an O vacancy with added 2 H near the interface of SiO2 on relaxed Si0.5Ge0.5(001), 0.0 Å into the amorphous SiO2 from interface 1
functional: DFT (r2SCAN)
remark: one site in one model; not checked against measurements
binding energy (positive if bound) relative to 2 separate atoms of interstitial H 8.6 Å into the Si0.5Ge0.5 (Fermi level at the VBM of Si0.5Ge0.5): 2.49 eV
binding energy (positive if bound) relative to 2 separate atoms of interstitial H 8.6 Å into the Si0.5Ge0.5 (Fermi level at mid-gap of Si0.5Ge0.5): 2.61 eV
binding energy (positive if bound) relative to 2 separate atoms of interstitial H 8.6 Å into the Si0.5Ge0.5 (Fermi level at the CBM of Si0.5Ge0.5): 2.02 eV

a-SiO2 surface at a free OH coverage of 1.4 per nm², one impact of a neutral 25 eV Kr atom, perpendicular impact, aimed 0.34 Å laterally from an O atom 0.6 Å beneath the top and 1.46 Å from a Si atom 1.2 Å beneath the top, 0 K slab, at the instant of greatest force on the projectile
functional: r²SCAN molecular dynamics
remark: the total energy wasn't well conserved; one trajectory, not a mean; a learned potential made the glass
projectile kinetic energy: 15.56 eV

S-for-N substitution at an N dangling-bond site back-bonded to two Si, near the Si2N2O/Si(001) interface, 0.4 Å into the a-Si2N2O from interface 1
functional: HISS
remark: one site in one model; shallow levels aren't counted; the defect moves or rebonds away from this site
stable defect charge at EF − EV = 0, with EV that of Si: 2 e
stable charge state at the Si CBM: 0.00 e

a regular Si-Si bond near the interface of SiO2 on Si(001) (model 2), 1.9 Å into the Si from interface 1, total charge 0, reaction: Si-Si + NH3 → Si-NH2 + H-Si
functional: RPBE
remark: one path at one site in one model; an end point may not be fully relaxed; the path dips below its start; not checked against measurements
ΔEIS vs. neutral site + NH3(g): 0.75 eV

V_O near the a-SiO2/β-Ga2O3(-201) interface, 1.0 Å into the β-Ga2O3 from interface 1, at a site bonded to 3 Ga + 1 Si
functional: hybrid DFT (HSE06)
remark: one site in one model
net magnetic moment (spin only) in charge state 0: 0.00 Bohr magnetons
minimum Ga–Ga distance across the vacancy (q = 0): 3.23 angstrom

periodic bulk crystal of PbF2 (Fm-3m), etch reaction PbF2(s) + PMe3(g) → PbF2(PMe3)(g)
functional: rev-vdW-DF2//r²SCAN+rVV10
remark: only r2SCAN+rVV10 has a lab check's verdict
overall reaction energy per atom removed: 1.39 eV

H-terminated Ge(100)-(2×1), one H per dimer atom, etch step (*Ge)2(*GeH)GeH + H(g) → (*Ge)(*GeH)GeH2 + *Ge• (H• breaking the Ge-Ge back bond), surface area of 1.28 nm² per cell
functional: HSE06-D3(BJ)//r²SCAN+rVV10 with a ωB97M-V cluster correction
remark: not checked against measurements
reaction energy from the separated reactants to the product: -1.03 eV

a-In-Zn-O (cation ratio In:Zn = 5:1), O atom (bonded to 3 In; 2.85 Å from the defect) at interstitial H (charge +1; as a hydroxyl; nearest metals In at 2.5 Å, In at 2.6 Å, In at 2.7 Å, In at 2.8 Å and Zn at 2.9 Å)
functional: LAK on r²SCAN geometries
remark: such values missed their lab check; a learned potential made the glass
C_Q (e²qQ/h) of ¹⁷O: 5.01 MHz

a-Ga-Zn-O (cation ratio Ga:Zn = 1:1), O atom (bonded to 2 Ga and 1 Zn; to 1 Ga and 2 Zn without the defect; 2.34 Å from the defect) at an O vacancy (charge +2; the missing O was bonded to 2 Ga and 1 Zn; nearest metals Ga at 1.9 Å, Zn at 2.0 Å, Ga at 2.7 Å, Ga at 3.3 Å and Zn at 3.4 Å)
functional: HSE06 on r²SCAN geometries
remark: such values missed their lab check; a learned potential made the glass
C_Q (e²qQ/h) of ¹⁷O: 5.03 MHz

α phase of the clean GaAs(001)-c(4×4) surface, reaction Si2H6(g) → SiH3* + SiH3* (dissociative adsorption; SiH3 goes to the Ga atom and SiH3 to the As atom) at the two atoms of one dimer (bare Ga and bare As), site: central dimer of a block, cell area: 1.28 nm²
functional: rev-vdW-DF2//r²SCAN+rVV10
remark: not checked against measurements
adsorption energy before reaction (negative if bound): -0.44 eV
reaction energy relative to the separated reactants: -0.74 eV

a-In-Ga-O (cation ratio In:Ga = 1:5), O atom (neighbours Ga at 1.86 Å (which has 4 O), Ga at 1.90 Å (4 O), Ga at 1.92 Å (4 O); 3.82 Å from the defect) at an O vacancy (charge +2; the missing O was bonded to 1 In and 2 Ga; nearest metals In at 1.9 Å, Ga at 2.0 Å, Ga at 2.6 Å, Ga at 2.7 Å and In at 3.3 Å)
functional: r²SCAN ΔSCF
remark: not checked against measurements; a learned potential made the glass; includes a lasting rearrangement of the glass; without the cell's charged background, about 0.2 eV higher per unit of positive charge
O 1s XPS binding energy shift vs. the mean over O atoms in the defect-free film: 0.91 eV

atomic H on H-precovered (8.5 nm⁻²) Al/Ni-terminated NiAl(110), in-plane cell area 1.64 nm²
functional: rev-vdW-DF2
remark: this method missed its lab check on clean surfaces
ΔEf (vs. H2(g)): -0.01 eV